With AM05, we obtain for InGaO3 in R3c a calculated VBM–CBM gap of 1.81 eV. When InGaO3 (β-Ga2O3 type, C2/m) is measured, the band gap is 3.3 eV (approximate). With HSE03, we obtain for MgCdSeS in Pmm2 (ε_biax = -0.75% in the (001) plane) a calculated minimum direct band gap of 1.792 eV, a strain energy of 1.015 meV per atom and an average in-plane normal stress (+ tensile, − compressive) of -1.067 GPa. Calculations on SrSnS2 in Pm with HSE06 yield a calculated VBM–CBM gap of 0.48 eV. Calculations on Y4SeS3Cl4 in Fmm2 with HSE06+D3 yield a calculated VBM–CBM gap of 3.81 eV.